DFT results

## cubic Se (Pm-3m), +3.6% (001) biaxial strain
LDA results
calculated VBM–CBM gap: 0.00 eV
observed: unstrained Se (trigonal): band gap = 1.8 eV (300 K, direct)